Compound, Space group, Case, Method, Remark, Result
Pt9PdMn2, "P4/mmm, No. 123", -, r2SCAN, -, average net Bader charge per Mn atom 1.14 e; average net Bader charge per Pd atom 0.17 e; average net Bader charge per Pt atom -0.27 e
ScHf2NbC4, P2/m, -, r2SCAN, -, absorptive part ε2 of the interband dielectric function averaged from 800 to 2500 nm 24
Zr2Hf3, "Cmcm, No. 63", -, r2SCAN, -, worst-axis resistivity scaling figure of merit ρ0 × λ 21.1 ×10⁻¹⁶ Ω m²
In3YSr2, "Cmmm, No. 65", -, r2SCAN, -, cell volume per atom 31 Å^3/atom
Ag2YSr, "P4/mmm, No. 123", -, r2SCAN, -, density of states at the Fermi level 0.86 per eV per atom
V4AuZnC2, P-6m2, -, r2SCAN, -, L* (CIELAB colour) 81; a* value 0.00; yellowness (b*) 4; C* 4
MnZn2CsI8, "R-3, No. 148", -, r2SCAN+U+rVV10, -, cell volume per atom 37 Å^3/atom
SnAgTeSe, "R-3m, No. 166", -, r2SCAN+rVV10, -, main component Vzz of the EFG tensor at Ag 0.67 ×10²¹ V/m²; EFG asymmetry parameter η at the Ag site 0.00; main component Vzz of the EFG tensor at Sn 1.80 ×10²¹ V/m²; EFG asymmetry parameter η at the Sn site 0.00; main component Vzz of the EFG tensor at Te 3.65 ×10²¹ V/m²; EFG asymmetry parameter η at the Te site 0.00
Cu13Pd2, "P-1, No. 2", -, r2SCAN, -, main component Vzz of the EFG tensor at Pd -1.20 ×10²¹ V/m²; EFG asymmetry parameter η at the Pd site 0.96; Pd quadrupolar coupling magnitude 19.1 MHz; highest Pd NQR frequency 5.10 MHz
Mn2YSi3, "Cmcm, No. 63", -, r2SCAN, -, average net Bader charge per Y atom 1.66 e; average net Bader charge per Mn atom -0.03 e; average net Bader charge per Si atom -0.53 e
OsCoRaO6, "P312, No. 149", -, HSE06, -, calculated bandgap 1.8 eV
PtNi, "Pmmn, No. 59", -, r2SCAN, "metallic, and in good metals electrons carry most of the heat", bulk/shear modulus ratio 3.04; longitudinal sound velocity 4.56 km/s; transverse sound velocity 2.18 km/s; Debye-averaged speed of sound 2.45 km/s; characteristic Debye temperature Θ 309 K; minimal lattice thermal conductivity (k_min) 0.89 W m-1 K-1
SrEuNiO2Br2, I4mm, -, r2SCAN+U, -, Weiss temperature θW -30 K
MnAs4S7, "C2/m, No. 12", -, r2SCAN+rVV10, -, elastic shear modulus 23.2 GPa; modulus of elasticity in tension 57.2 GPa; Poisson's ratio 0.23; density ρ 3.85 g cm⁻³; bulk modulus under hydrostatic loading 29.9 GPa; A^U 2.6
ThAg2Cs2Se4, "C2/m, No. 12", -, r2SCAN+rVV10, -, cell volume per atom 30 Å^3/atom
RuMn3Ti4, "Pmmm, No. 47", -, r2SCAN, -, "real permittivity ε′ at 633 nm 5.0; optical dielectric constant (imaginary part, 633 nm) 20"
In5PdZr, "P4/mmm, No. 123", -, r2SCAN, -, cell volume per atom 22 Å^3/atom
SrAgAuIn, R3m, -, r2SCAN, -, elastic stiffness constant C11 109 GPa; elastic stiffness constant C12 49.9 GPa; elastic stiffness constant C13 27.0 GPa; elastic stiffness constant C33 45.4 GPa; elastic stiffness constant C44 17.1 GPa; elastic stiffness constant C14 3.8 GPa
C3H3O2N4I, "P-1, No. 2", -, HSE06, -, calculated bandgap 3.0 eV
SnGa3Pt4Y2, "P-4m2, No. 115", -, r2SCAN, -, spectral width of the hyperbolic regime 0.00 eV; absorptive part ε2 of the interband dielectric function averaged from 800 to 2500 nm 40
Np3AcTl2O12, "R-3m, No. 166", -, r2SCAN, -, degree of spin polarisation at the Fermi energy 95 %
Cu2SrF6, "C2/m, No. 12", -, r2SCAN, -, elastic shear modulus 20.0 GPa; modulus of elasticity in tension 54.0 GPa; Poisson's ratio 0.35; density ρ 4.24 g cm⁻³; bulk modulus under hydrostatic loading 59.4 GPa; A^U 3.2
Co3IrGa4, I4/mmm, 193Ir Mössbauer spectrum, r2SCAN, -, chemical isomer shift of Ir relative to iridium metal -0.52 mm/s
CsU2O4F5, Cmcm, -, r2SCAN shifted to the HSE06 gap with spin–orbit coupling, -, threshold energy for direct absorption of 1 per micrometer 4.80 eV; calculated absorption threshold measured from the band-gap energy 0.43 eV; threshold energy for direct absorption of 10 per micrometer 6.19 eV; coefficient of direct absorption for 589 nm light 0.00 per μm; ideal solar cell efficiency for a 0.5 μm thick absorber with direct absorption only 0.0 %